DFT results

* Ag2BeSnSe4 [I-4], F on Se's site: r²SCAN+rVV10 with HSE06 band edges number of unpaired electrons in the +1 charge state 0.00, number of unpaired electrons in the 0 charge state 1, number of unpaired electrons in the -1 charge state 0.00
* Cs2CdSn3Se8 [P212121], Cd on Cs's site, site 4a at 0.24 0.18 0.16: r²SCAN+rVV10 with HSE06 band edges number of unpaired electrons in the +1 charge state 0.00, number of unpaired electrons in the 0 charge state 1, number of unpaired electrons in the -1 charge state 0.00